Computed values

transition-state theory on RPBE with PBEsol's prefactor run on Cu self-adatom on Cu(111) with 25 at.% W in the outermost layer (remark: not checked against measurements; the added element's arrangement is assumed; the prefactor is assumed, and may be tenfold off) finished: rate per path of exchange with a surface atom (25 °C) = 370 s⁻¹, rate per path of exchange with a surface atom (100 °C) = 33000 s⁻¹, rate per path of exchange with a surface atom (250 °C) = 5.6e+06 s⁻¹, rate per path of exchange with a surface atom (400 °C) = 9.7e+07 s⁻¹